According to r2SCAN on HSE06 geometries, the C–Zr complex (C_Al–Zr_Al) in alpha-aluminium oxide (charge +1, spin 1/2, about C3 symmetry, nucleus: Zr with 6 O at 2.00 to 2.10 Å, part of the defect, 3.07 Å from the atom with the most spin) (remark: this charge is never the stable one) has a quadrupolar coupling constant of ⁹¹Zr of -24.5 MHz and a net unpaired spin inside the atomic Voronoi polyhedron of 0.007 electrons.
At the PBEsol on HSE06 geometries level, the P–N complex (P_N–N_i) in wurtzite gallium mononitride (space group No. 186) (charge 0, spin 1/2, about Cs symmetry, nucleus: N with 4 Ga at 1.91 to 1.96 Å, 3.03 Å from the atom with the most spin, mean of 2 alike) shows a ¹⁴N isotropic hyperfine coupling constant of 10.2 MHz, a nitrogen-14 anisotropic hyperfine parameter (A∥ − a)/2 of 1.27 MHz, a C_Q(¹⁴N) of -1.03 MHz and a net unpaired spin inside the atomic Voronoi polyhedron of 0.029 electrons.
At the r2SCAN level, an O atom (bonded to 1 In and 2 Ga; to 2 In and 1 Ga without the defect; 1.54 Å from the defect) at an O vacancy (charge +2; the missing O was bonded to 3 Ga; nearest metals Ga at 2.1 Å, Ga at 2.4 Å, Ga at 2.5 Å, In at 3.2 Å and Ga at 3.3 Å) in a-In-Ga-O (cation ratio In:Ga = 1:2) (remark: such values missed their lab check; a learned potential made the glass) shows a ¹⁷O QCC (C_Q) of 5.09 MHz and an asymmetry parameter η of the electric field gradient tensor of 0.53.
According to LDA, sphalerite-type BeO with Mg occupying 41.7% of the cation sublattice (stress-free, one quasi-random Be28Mg20O48 cell) (remark: not checked against measurements) has a lattice parameter a of 4.076 Å.
At the r2SCAN ΔSCF on r2SCAN+rVV10 geometries level, an F atom (bonded to 2 Hf of the surface; F-surface Hf 2.06 to 2.16 Å) of reacted ClF3 (split into ClF (on O) and 2 × F (on Hf)) on clean monoclinic HfO2(001) slab (coverage 0.95 per nm²) (remark: its lab check passed, but had no case like this; the surface is metastable, as it has a lower form; other products may be lower) shows a F 1s binding energy (referenced to the vacuum level of the adsorbate-free surface, calibrated to one measured line) of 690.44 eV.
At the HSE06 on r2SCAN geometries level, an O atom (bonded to 3 In; 2.90 Å from the defect) at interstitial H (charge -1; as H on metal; nearest metals In at 1.9 Å, In at 1.9 Å, In at 3.2 Å, In at 3.2 Å and In at 3.5 Å) in a-In-Zn-O (cation ratio In:Zn = 5:1) (remark: such values missed their lab check; a learned potential made the glass; usually not the lowest form at this charge; includes a lasting rearrangement of the glass) shows a ¹⁷O QCC (C_Q) of 3.15 MHz.
At the RPBE//rev-vdW-DF2 level, CH2CHNCH2 adsorbed on Al-terminated NiAl(100) (remark: the same calculation in rev-vdW-DF2 missed its lab check) shows a binding energy to the surface (negative if bound) of -2.40 eV and a formation energy taking CH4(g), NH3(g) and H2(g) as reference states of 2.92 eV.
According to r2SCAN, an O atom (bonded to 2 In, 1 Ga and 1 Zn; to 2 In and 1 Zn without the defect; 1.64 Å from the defect) at an O vacancy with one H 3.9 Å away (charge -1; as H on metal; the missing O was bonded to 2 In and 1 Zn; the metals nearest to the vacant site are Ga at 1.1 Å, Zn at 1.8 Å, Zn at 2.0 Å, In at 3.3 Å and Zn at 3.4 Å) in amorphous mixed oxide of indium, gallium and zinc in the atomic proportions 3:1:1 (remark: such values missed their lab check; a learned potential made the glass; it may ionize in a larger cell; metals trap two of the electrons, and in HSE06 such forms are almost never as stable as charge +1) has a ¹⁷O QCC (C_Q) of -2.66 MHz and an asymmetry parameter η of the electric field gradient tensor of 0.46.
According to r2SCAN, wurtzite CdS (P6₃mc) in which 1.39% of the Cd sites hold Ga, a dopant density of 2.8×10²⁰ cm⁻³ (periodic array of neutral dopants, at the undoped r2SCAN+rVV10 lattice, no spin-orbit coupling) (remark: not checked against measurements) has a VBM shift upon doping, with host-core alignment of -0.025 eV, an unfolded spectral weight of the valence band maximum of 98 %, a projection of the VBM state onto Ga of 0.0 %, a CBM energy of the doped crystal relative to the pristine CBM, after alignment at the host cores of -0.057 eV, a spectral weight P_Km(k) of the conduction band edge state of 98 % and a gallium character of the conduction band edge of 1.9 %.
According to PBEsol, interstitial In in cubic gallium monophosphide (in the lowest form on its migration path) (remark: a rival form or path lies close; not checked against measurements) has a minimum eigenvalue of the elastic dipole tensor P(q = +1), electron chemical potential at the VBM (positive for a defect that expands the host) of 15.6 eV, a second-largest principal value of the elastic dipole tensor P_ij at q = +1 with the Fermi level at the valence band edge (positive sign for expansion) of 16.3 eV and a largest principal elastic dipole component, q = +1, Fermi level referenced to and set at the VBM (positive sign for lattice dilation) of 16.4 eV.
At the r2SCAN level, the La–N complex (La_Zr–N_O) in baddeleyite (zirconium oxide) (charge 0, on the O site with 4 Zr at 2.15 to 2.27 Å, atom: O with 2 Zr at 1.99 to 2.10 Å and 1 La at 2.29 Å, 2.3 Å from the defect) shows a ground-state Bader charge of O of -1.29 e and a change in O Bader charge relative to the perfect crystal of 0.01 e.
At the rev-vdW-DF2 level, the band of the Si-O stretch of OH bonded to Si (mixed with the motion of the slab's own bonds; 4 modes per cell) on (2×1)-reconstructed Si(100) surface with each dimer capped by one OH and one H and all OH on the same side of the row (1.2 nm² cell) (remark: not checked against measurements) shows an IR band intensity per simulation cell (electric field along the surface normal) of 220 km/mol.
According to LAK on r2SCAN geometries, a Zn atom (bonded to 4 O at 1.89 to 1.98 Å) in a-Ga-Zn-O (cation ratio Ga:Zn = 2:1) (defect-free, quenched sample 6) (remark: such values missed their lab check; a learned potential made the glass) has a zinc-67 quadrupolar coupling C_Q of 19.9 MHz.
According to ωB97M-V//ωB97X-D3(BJ), the homogeneous gas reaction in which GaF3 and SiH2I2 swap ligands to yield GaF2I and SiH2FI (remark: not checked against measurements) has a heat of reaction ΔH at 298 K of -106.2 kJ/mol, a molar Gibbs energy change on reaction at 100 °C and a pressure of 1 bar of -111.8 kJ/mol, a molar Gibbs energy change on reaction at 200 °C and a pressure of 1 bar of -113.3 kJ/mol, a molar Gibbs energy change on reaction at 300 °C and a pressure of 1 bar of -114.9 kJ/mol and a molar Gibbs energy change on reaction at 400 °C and a pressure of 1 bar of -116.4 kJ/mol.
At the r2SCAN+rVV10 level, γ-InSe (R3m) with Zn on 3.12% of the In sites (5.3×10²⁰ cm⁻³) (bulk layered crystal, periodic array of neutral dopants, site beside 3 Se and 1 In (in its layer's lower half, along z), at the undoped r2SCAN+rVV10 lattice, a competing form, moved to the site beside 3 Se and 1 In (in its layer's upper half, along z), site symmetry 3m) (remark: not checked against measurements) shows an energy with respect to the energetically favoured geometry of site symmetry 3m of 0.01 eV, an avg. NN bond length at the Zn atom of 2.517 Å, a minimum nearest-neighbor bond length d_min of Zn of 2.477 Å, a maximum nearest-neighbor (NN) distance d_max of Zn of 2.638 Å and a Zn offset from the regular lattice position of 0.13 Å.
According to ωB97X-D3(BJ), the transition state of the gas-phase reaction Hf(CH3)2Cp2 + Si(OH)3(Si(OH)3) → Hf(Si(OH)3)(CH3)2Cp + Si(OH)3(cyclo[CHCHCHCHCH]) (singlet path; second reactant: a molecular model of an oxygen vacancy, which is an Si-Si bond; surface modeled: silica) (remark: another of the model's groups binds in the highest saddle, which may lie too low) has a forming Si–C bond length of 2.25 Å and a Mayer bond order between the bond-forming Si and C atoms of 0.48.
According to PBE0-D3(BJ)//ωB97X-D3(BJ), the reactant-side complex (gas-phase insertion, RuF5 + SiF2 → Ru(SiF3)F4) (quartet) (remark: not checked against measurements) has an enthalpy minus the summed enthalpies of the isolated reactants, all at 298 K of -172.9 kJ/mol.
According to HSE06, the Al–Sc complex (Al_Si–Sc_Si) in 4H-carborundum (space group No. 186) (4H polytype, charge -1, spin 1/2, on the hexagonal site of Si and the quasi-cubic site of Si, about Cs symmetry) has a net unpaired spin on all aluminum atoms combined of 0.01 electrons, a net unpaired spin on all carbon atoms combined of 0.86 electrons, a net unpaired spin on all scandium atoms combined of 0.10 electrons and a net unpaired spin on all silicon atoms combined of 0.03 electrons.
According to HSE06 on r2SCAN+rVV10 geometries, rutile-type TiO2 with 3 P and 1 Li substituted on the Ti sublattice per 16-formula-unit cell (lowest arrangement found, stress-free, space group P1) (remark: not checked against measurements; the rutile cell can't hold a distortion that may lower it) has a calculated band-gap energy of 3.87 eV.
According to RPBE//r2SCAN+rVV10, the ligand transfer F* + BCl3 → Cl* + BFCl2, which hands Cl to a top In atom (originally bonded to 6 F) on (01-12) surface of InF3 (1.17 nm² cell) (remark: not checked against measurements) has an E(most strongly bound state found) − E(separated reactants) of -1.15 eV and a ΔE from the most strongly bound state found to the isolated products of 0.40 eV.
According to r2SCAN+rVV10, one NH3 molecule in non-crystalline GeO2 (at one cell's lowest site, centred 2.58 Å from the nearest atom of the undisturbed glass, closest contact N to Ge 2.02 Å, at rest) (remark: a learned potential made the glass) has a rigid-host harmonic ω_max of the guest of 3470 cm⁻¹, a guest harm. vib. freq. (2nd highest, glass fixed) of 3390 cm⁻¹, a 3rd highest harmonic frequency of the guest (host atoms fixed) of 3290 cm⁻¹, a 4th highest harmonic frequency from the guest-only partial Hessian of 1630 cm⁻¹, a 5th highest harmonic frequency from the guest-only partial Hessian of 1610 cm⁻¹ and a 6th highest harmonic frequency from the guest-only partial Hessian of 1320 cm⁻¹.
According to r2SCAN, an Au-on-In substitution in bixbyite indium sesquioxide (space group No. 206) (on the In site with 6 O neighbours at a mean 2.19 Å, net spin 1 μB at charge +1 and 0 μB at charge 0, in a metastable form at charge +1) (remark: one charge is never the lowest (negative U); such energies were too low in their lab check) has a vertical PL energy, conduction band electron captured by the defect at q = +1 of 0.09 eV.
At the TASK level, an O vacancy with added H near the interface of monoclinic HfO2(001) on amorphous SiO2 (0.6 Å into the amorphous SiO2 from interface 1) (remark: one site in one model; a metastable level in HSE06; the passivant doesn't stay bonded at the defect; a nearby site is lower; a lower state of another sort isn't counted; includes a wider rearrangement of the stack; the same calculation in HSE06 missed its lab check) shows an ε(+3/+2) − E_VBM (monoclinic HfO2) of 3.78 eV.
At the harmonic transition-state theory on RPBE//rev-vdW-DF2 level, the cyclo[C(CHCH2)CHCHCHCH](a) → cyclo[C(CHCH)CHCHCHCH](a) + H(a) step on a Ni2Al3(10-11) slab with Al termination shows a log10 k_fwd (s⁻¹) at 200 °C of -4.8, a log10 k_fwd (s⁻¹) at 300 °C of -1.6, a log10 k_fwd (s⁻¹) at 400 °C of 0.6 and a log10(k_rev/s⁻¹) at 300 °C, per site at unit coverages of 0.8.